DFT results

## Hf2Ti5 (space group R-3m)
r²SCAN results
density: 7.43 g/cm³
cohesive energy: 5.12 eV/atom
states at Fermi level: 0.676 per eV per atom

## IrSb2O7 (space group Pnma), spin polarization neglected
r2SCAN+rVV10 results
density: 8.12 g/cm³
cohesive energy: 4.63 eV/atom
states at Fermi level: 0.152 per eV per atom

## NbNi2As3 (space group P-3m1)
r2SCAN+rVV10 results
density: 7.98 g/cm³
energy above competing phases: -3 meV/atom
cohesive energy: 4.79 eV/atom
states at Fermi level: 0.37 per eV per atom

## Bi2SnTe5 (space group C2)
r2SCAN+rVV10 results
density: 7.16 g/cm³
energy above competing phases: 9 meV/atom
cohesive energy: 2.87 eV/atom